{"formula": "pristine Cu(111) after an uptake of 4.6 H atoms nm⁻²", "case": "recoil ejection of Cu from the surface, one trajectory following a 5.359 eV push of Cu directly away from the surface along its normal, 9 Cu-Cu and 2 Cu-H bonds holding it, 0.91 Å beneath the uppermost atom, 0.66 nm² cell at 0 K", "xc": "r2SCAN molecular dynamics", "perpendicular kinetic energy E_⊥ of Cu at 132.06 fs [eV]": 0.45, "perpendicular kinetic energy E_⊥ of Cu at 184.88 fs [eV]": 0.23}